Task: estimate the LAK on r²SCAN geometries result for an O atom (bonded to 1 In, 1 Ga and 2 Zn at 1.91 to 2.34 Å) in InGaZnO₄ in a low-density amorphous state at 4.75 g/cm³ (pristine, quenched model 6) (remark: such values missed their lab check; a learned potential made the glass).
Answer: ¹⁷O C_Q -2.12 MHz